Crystal & Method & Remark & Average BEC of Al [e] & Average BEC of Mg [e] & Average BEC of O [e] & Average BEC of Sn [e] \\
\hline
amorphous Sn$_{23.4}$Al$_{9.4}$Mg$_{3.2}$O$_{64}$ & r²SCAN+rVV10 & a learned potential made the glass & 2.96 & 2.17 & -2.02 & 4.05 \\